Computed values

- Sc2AsPS8 (space group P1): rVV10 formation energy -0.96 eV atom⁻¹
- La2Ag5PtAl4 (space group Cmmm): PET-OMat-S (machine-learned potential) modulus of rigidity (Hill average) 35.38 GPa, modulus of elasticity (Hill average) 92.94 GPa, highest zone-center phonon frequency of the computed cell 300.3 cm^-1, mixing energy relative to LaAg3Al2 and LaPt3Al2 in the P6/mmm structure 8.785 meV per atom, Poisson's ratio (Voigt–Reuss–Hill average) 0.313, polycrystalline longitudinal elastic wave velocity vl 4.119 km/s
- TiNbMoSi5 (space group P4/mmm): HSEsol theoretical Eg 0.00 eV
- RbAgInF6 (space group C2): SCAN+rVV10 formation energy -2.31 eV atom⁻¹